DFT results

NiCp2 adsorbed on bare Mo(110), coverage 0.89 per nm², intact by r2SCAN+rVV10 (remark: partly dissociated, with a bond stretched by over 18%; at best metastable, as a reacted form is lower in r2SCAN+rVV10) -> maximum adsorption-induced Ni–C bond length change 2.271 Å, largest change in C–C bond distance upon adsorption 0.096 Å, maximum adsorption-induced C–H bond length change 0.043 Å